Computed values

According to transition-state theory on RPBE//r2SCAN+rVV10, the reaction GeH3* + H* → GeH2* + H2(g) (elimination from an adsorbed fragment; the group's H leaves with the other site's H, and its Ge atom bonds to that site) at the two atoms of one dimer (Si-GeH3 and Si-H) on otherwise H-terminated Si(001)-(2×1) (in-plane supercell area 2.36 nm²) (remark: not checked against measurements; a lower path may exist; the saddle may be that of another motion) has a log10 of the rate constant in s⁻¹ at 400 °C of -3.0, a log10 of the rate constant in s⁻¹ at 600 °C of 1.2, a log10 of the rate constant in s⁻¹ at 800 °C of 3.8 and a log10 of the rate constant in s⁻¹ at 1000 °C of 5.6.

At the transition-state theory on HSE06-D3(BJ)//r2SCAN+rVV10 level, the reaction CH3* + H* → CH4(g) (recombinative desorption) at two neighbouring atoms of a step's edge (Si-CH3 and Ge-H) on otherwise H-covered Si(001)-2×1 with unrebonded SB steps (4.73 nm² cell) (remark: r2SCAN+rVV10 missed its lab check on barriers; a spin crossing wasn't calculated; a state with two lone dangling bonds may have a lower, spin-polarized form) shows a log10 of the rate constant in s⁻¹ at 400 °C of -7.0, a log10 of the rate constant in s⁻¹ at 600 °C of -2.4, a log10 of the rate constant in s⁻¹ at 800 °C of 0.5 and a log10 of the rate constant in s⁻¹ at 1000 °C of 2.5.

According to transition-state theory on HSE06-D3(BJ)//r2SCAN+rVV10, the etch step (*O)3Si(OH) + HF(g) + MeOH(g) → (*O)3SiF + CH3OH(g) + H2O(g) (HF replacing OH, with MeOH as the proton's relay) on amorphous SiO2 with 4.1 OH per nm² (at a site where one Si atom starts bonded to O at 1.59, O at 1.61, O at 1.64, O at 1.65 Å, 1.45 nm² cell) (remark: r2SCAN+rVV10 missed its lab check on barriers; one patch of a glass that a learned potential made; one site of one small amorphous model; the products lie above the transition state; the surface is metastable, as it has a lower form) has a log10 of the rate constant (s⁻¹) from the adsorbed state at 25 °C of -6.8, a log10 of the rate constant (s⁻¹) from the adsorbed state at 250 °C of 1.2 and a log10 of the rate constant (s⁻¹) from the adsorbed state at 600 °C of 5.5.